DFT results

| crystal | system | method | remark | result |
|---|---|---|---|---|
| RuCpEt(CO)2 adsorbed on Ru(0001), with a quarter layer of O in hcp hollows (2×2) | molecular adsorbate, areal density 0.99 nm⁻² | r2SCAN+rVV10 | at best metastable, as a reacted form is lower in r2SCAN+rVV10 | adsorbate charge state from Bader charge analysis (net charge, electron gain negative) -0.65 e; Φ(with adsorbate) − Φ(without adsorbate) -1.23 eV |
| SiH$_{4}$(ads) on CoSi$_{2}$(111) (Si-term., 3.6 CO/nm² preadsorbed) | cell cross-section 1.12 nm^2 | rev-vdW-DF2 | - | sum of net atomic Bader charges over the adsorbate 0.00 e; change in surface work function after adsorption -0.12 eV; wavenumber of the stiffest harmonic adsorbate mode 2182 1/cm |
| MoCp(CO)2(NO) adsorbed on Mo(321) precovered with 1.8 (Cp) per nm² | cell cross-section 1.67 nm^2 | rev-vdW-DF2 | an adsorbed state may be short-lived | sum of net atomic Bader charges over the adsorbate -3.51 e; change in surface work function after adsorption -0.14 eV; wavenumber of the stiffest harmonic adsorbate mode 3157 1/cm |
| cyclo-C(CHCH$_{2}$)CHCHCHCH adsorption structure on Ni(111) | - | rev-vdW-DF2 | - | sum of net atomic Bader charges over the adsorbate -0.52 e; work function change upon adsorption at one adsorbate per 0.85 nm² -1.28 eV; wavenumber of the stiffest harmonic adsorbate mode 3098 1/cm |
| Al(iPr-amd)Cl adsorbed on Al/Ni-terminated NiAl(110) | iPr-amd: N,N'-diisopropylacetamidinate | rev-vdW-DF2 | - | sum of net atomic Bader charges over the adsorbate 0.41 e; work function change upon adsorption at one adsorbate per 1.64 nm² -0.89 eV; wavenumber of the stiffest harmonic adsorbate mode 3063 1/cm |
| CO adsorbed on Co/Si-terminated CoSi(100) precovered with 8.5 SiCl per nm² | 1.17 nm² cell | rev-vdW-DF2 | the layer rearranges into a higher form than its reference, and a lower one may exist; the search may have missed a lower arrangement of the layer | sum of net atomic Bader charges over the adsorbate -0.24 e; change in surface work function after adsorption 0.06 eV; wavenumber of the stiffest harmonic adsorbate mode 1990 1/cm |
| SiF2CH3 adsorbed on Si-terminated tetragonal MoSi2(112) | - | rev-vdW-DF2 | - | sum of net atomic Bader charges over the adsorbate -0.06 e; work function change upon adsorption at one adsorbate per 1.24 nm² 0.15 eV; wavenumber of the stiffest harmonic adsorbate mode 3029 1/cm |
| W(CO)$_{6}$ on chlorinated monoclinic HfO$_{2}$(-111) with 2.3 terminal and 6.9 bridging Cl per nm² | molecular adsorbate, areal density 0.76 nm⁻² | r2SCAN+rVV10 | - | adsorbate charge state from Bader charge analysis (net charge, electron gain negative) -0.02 e; adsorption-induced vacuum level shift -0.05 eV |
| C$_{2}$H$_{5}$/Co(0001) | - | rev-vdW-DF2 | - | sum of net atomic Bader charges over the adsorbate -0.31 e; work function change upon adsorption at one adsorbate per 0.85 nm² -0.79 eV; wavenumber of the stiffest harmonic adsorbate mode 3025 1/cm |
| SiH3(NEt2) adsorbed on α-quartz SiO2(0001) with 9.7 geminal silanols per nm² | molecular adsorbate, areal density 0.70 nm⁻² | r2SCAN+rVV10 | - | adsorbate charge state from Bader charge analysis (net charge, electron gain negative) 0.10 e; adsorption-induced vacuum level shift -0.57 eV |
| H$_{2}$O$_{2}$ on a Si(100)-(2×1) slab whose dimer atoms each carry one Cl | molecular adsorbate, areal density 0.85 nm⁻² | r2SCAN+rVV10 | at best metastable, as a reacted form is lower in r2SCAN+rVV10 | adsorbate charge state from Bader charge analysis (net charge, electron gain negative) -0.06 e; adsorption-induced vacuum level shift -0.22 eV |
| [Ir(cyclo-CCHCHCHCH)(C$_{2}$H$_{4}$)$_{2}$] adsorbed on the (211) surface of iridium | - | rev-vdW-DF2 | - | sum of net atomic Bader charges over the adsorbate -0.32 e; work function change upon adsorption at one adsorbate per 1.82 nm² -0.79 eV; wavenumber of the stiffest harmonic adsorbate mode 3107 1/cm |
| AlCpCl adsorbed on Al-terminated RuAl(100) | - | rev-vdW-DF2 | - | sum of net atomic Bader charges over the adsorbate 0.17 e; work function change upon adsorption at one adsorbate per 1.07 nm² 0.01 eV; wavenumber of the stiffest harmonic adsorbate mode 3139 1/cm |
| Al(NMe2)3 adsorbed on hydroxylated anatase TiO2(001), with 4.7 terminal OH per nm² | coverage 0.78 per nm², intact | r2SCAN+rVV10 | the real surface's reconstruction is left out; at best metastable, as a reacted form is lower in r2SCAN+rVV10 | adsorbate charge state from Bader charge analysis (net charge, electron gain negative) 0.43 e; adsorption-induced vacuum level shift -1.00 eV |
| Hf(MeCp)2Me(OMe) adsorbed on bare TiN(100) | molecular adsorbate, areal density 0.56 nm⁻² | r2SCAN+rVV10 | - | adsorbate charge state from Bader charge analysis (net charge, electron gain negative) -0.13 e; Φ(with adsorbate) − Φ(without adsorbate) -0.70 eV |
| CHCH(O)CHCHC/W(110) | - | rev-vdW-DF2 | - | sum of net atomic Bader charges over the adsorbate -2.59 e; work function change upon adsorption at one adsorbate per 1.14 nm² -0.56 eV; wavenumber of the stiffest harmonic adsorbate mode 3013 1/cm |
| ZnEt2 adsorbed on amorphous Al2O3 with 7.2 F per nm² | molecular adsorbate, areal density 0.45 nm⁻² | r2SCAN+rVV10 | one small patch, and a learned potential made the glass; the surface is metastable, as it has a lower form; at best metastable, as a reacted form is lower in r2SCAN+rVV10; a bond of the surface opens | adsorbate charge state from Bader charge analysis (net charge, electron gain negative) 0.07 e; adsorption-induced vacuum level shift -0.29 eV |
| CO adsorbed on 4H-SiC(0001) with monolayer OH termination of the top Si atoms | molecular adsorbate, areal density 1.02 nm⁻² | r2SCAN+rVV10 | an idealized termination | adsorbate charge state from Bader charge analysis (net charge, electron gain negative) 0.00 e; adsorption-induced vacuum level shift -0.01 eV |
| CH3CH2CH2CH2 adsorbed on Si-terminated Mo3Si(110) | - | rev-vdW-DF2 | - | sum of net atomic Bader charges over the adsorbate -0.59 e; work function change upon adsorption at one adsorbate per 1.35 nm² -0.37 eV; wavenumber of the stiffest harmonic adsorbate mode 3006 1/cm |
| CH$_{3}$NCH adsorbed on the (131) surface of C54-phase TiSi$_{2}$ with mixed Si/Ti termination (lattice parameters a < b < c) | - | rev-vdW-DF2 | - | sum of net atomic Bader charges over the adsorbate -1.50 e; work function change upon adsorption at one adsorbate per 1.11 nm² -0.49 eV; wavenumber of the stiffest harmonic adsorbate mode 3016 1/cm |
| CF$_{3}$C(O)O/Rh(111) | - | rev-vdW-DF2 | - | sum of net atomic Bader charges over the adsorbate -0.58 e; work function change upon adsorption at one adsorbate per 1.01 nm² 0.37 eV; wavenumber of the stiffest harmonic adsorbate mode 1537 1/cm |
| SiH$_{2}$(ads) on bare cubic-phase TaN(100), distorted | molecular adsorbate, areal density 0.65 nm⁻² | r2SCAN+rVV10 | the thin slab distorts; the surface is metastable, as it has a lower form; a bond of the surface opens | adsorbate charge state from Bader charge analysis (net charge, electron gain negative) 1.58 e; Φ(with adsorbate) − Φ(without adsorbate) 0.27 eV |
| C₅H₅N on bare Al(111) | molecular adsorbate, areal density 0.91 nm⁻² | r2SCAN+rVV10 | some Bader basins are ill defined | adsorbate charge state from Bader charge analysis (net charge, electron gain negative) -0.16 e |
| Ru(EtCp)2 adsorbed on bare AlN(10-10) | coverage 0.59 per nm², intact | r2SCAN+rVV10 | partly dissociated, with a bond stretched by over 18% | adsorbate charge state from Bader charge analysis (net charge, electron gain negative) -0.43 e; adsorption-induced vacuum level shift -0.62 eV |
| CH$_{2}$C(N)NH$_{2}$ on Ni/Si-terminated NiSi(111) | - | rev-vdW-DF2 | - | sum of net atomic Bader charges over the adsorbate -1.30 e; work function change upon adsorption at one adsorbate per 1.16 nm² -0.78 eV; wavenumber of the stiffest harmonic adsorbate mode 3579 1/cm |
| Me-amd adsorbed on Al/Co-terminated CoAl(110) | Me-amd: N,N'-dimethylacetamidinate | rev-vdW-DF2 | - | sum of net atomic Bader charges over the adsorbate -0.48 e; work function change upon adsorption at one adsorbate per 0.91 nm² -1.25 eV; wavenumber of the stiffest harmonic adsorbate mode 3067 1/cm |
| H2O adsorbed on Ge(100)-(2×1), with one Cl on each dimer atom | coverage 0.78 per nm², intact | r2SCAN+rVV10 | - | adsorbate charge state from Bader charge analysis (net charge, electron gain negative) -0.02 e; adsorption-induced vacuum level shift -0.19 eV |
| surface-bound C$_{2}$H$_{5}$ on silicon-terminated NbSi$_{2}$(10-12) | - | rev-vdW-DF2 | - | sum of net atomic Bader charges over the adsorbate -0.65 e; work function change upon adsorption at one adsorbate per 1.53 nm² -0.36 eV; wavenumber of the stiffest harmonic adsorbate mode 3011 1/cm |
| GaEt3 adsorbed on hydroxylated β-Ga2O3(010), with 5.8 terminal OH and 5.8 bridging OH per nm² | molecular adsorbate, areal density 0.73 nm⁻² | r2SCAN+rVV10 | - | adsorbate charge state from Bader charge analysis (net charge, electron gain negative) -0.04 e; adsorption-induced vacuum level shift 0.49 eV |
| SF$_{6}$ on the bare In$_{2}$O$_{3}$(111) surface, bixbyite structure | molecular adsorbate, areal density 0.56 nm⁻² | r2SCAN+rVV10 | - | adsorbate charge state from Bader charge analysis (net charge, electron gain negative) -0.04 e; adsorption-induced vacuum level shift -0.25 eV |
| Ir(cyclo[C(CHCH3)CHCHCHCH])(cod) adsorbed on Al/Ir-terminated IrAl(110) | cod: 1,5-cyclooctadiene | rev-vdW-DF2 | - | sum of net atomic Bader charges over the adsorbate -1.42 e; work function change upon adsorption at one adsorbate per 1.79 nm² -0.88 eV; wavenumber of the stiffest harmonic adsorbate mode 3050 1/cm |